Computed values

rev-vdW-DF2 predicts that B* on W(100) (lowest-energy site at a coverage of 1.2 B/nm²) has a lowest of the three vibrational frequencies of B (host atoms fixed) of 526 1/cm, an intermediate frequency among the three frozen-host vibrational modes of the boron atom of 527 1/cm and a frozen-host frequency of the hardest of the three vibrational modes of the boron atom of 547 1/cm.